Calculated properties

## •Si≡C_3 centre near the polar-face 4H-SiC/SiO₂ interface, 0.8 Å into the 4H-SiC from interface 1, the Si face, (0001), of 4H-SiC against SiO2, total charge 0, reaction: Si• + HF → Si-F + H
LC-ωPBE results
remark: one path at one site in one model; the released atom ends up bonded, not free; not checked against measurements
reaction energy ΔEr (EFS − EIS): -1.91 eV